{"formula": "Hf(CH₂)* on Si-terminated HfSi(210) (cell axes b < c < a)", "xc": "rev-vdW-DF2", "smallest bond length between Hf of the adsorbate and Si of the surface [angstrom]": 2.54, "d_min(Hf_ads-Hf_surf) [angstrom]": 3.13, "smallest bond length between C of the adsorbate and Hf of the surface [angstrom]": 2.32, "Hf-C bond length of the adsorbed species [angstrom]": 2.08, "longest C-H bond length in the adsorbate [angstrom]": 1.13}